- formation of ring-opened SiSiSi* from cyclo[SiSiSi]* on molybdenum (321): harmonic transition-state theory on rev-vdW-DF2 (remark: this method missed its lab check on barriers; an adsorbate's atoms are at most weakly bonded to each other; the saddle has no imaginary mode on a rigid slab) log10 of the rate constant of the forward reaction in s⁻¹ at 200 °C 11.5, log10 of the rate constant of the forward reaction in s⁻¹ at 300 °C 11.7, log10 of the rate constant of the forward reaction in s⁻¹ at 400 °C 11.8, base-10 logarithm of the reverse reaction rate constant in s⁻¹ at 300 °C -1.5
- decomposition of surface-bound CF3C(O)O to surface-bound CF3CO and oxygen adatom on Ru(0001): harmonic transition-state theory on RPBE//rev-vdW-DF2 log10 of the rate constant of the forward reaction in s⁻¹ at 200 °C 1.3, log10 of the rate constant of the forward reaction in s⁻¹ at 300 °C 3.3, log10 of the rate constant of the forward reaction in s⁻¹ at 400 °C 4.7, lg(k_rev/s⁻¹) at 300 °C, site-normalised, unit coverages 3.6